Calculated properties

Task: estimate the r²SCAN+rVV10 result for a shorted capacitor of wurtzite Al0.67Sc0.33N (0001) on Al(111) and under Ru(0001) (8 cation planes thick, ordered alloy with zigzag chains of the rarer cation, fcc Al and hcp Ru strained to fit the film, abrupt single-domain model, polarized toward the top interface, planes counted from the interface that the polarization points away from) (remark: not checked against measurements; an electrode reconstructed).
Answer: density of states at the Fermi level in cation plane 7 0.014 per eV per cation and density of states at the Fermi level in cation plane 8 0.055 per eV per cation